## rhombohedral NaAgClI [R3m], under 2 GPa pressure
PBE results
lowest zone-centre optic mode frequency (negative when imaginary): 51.66 cm-1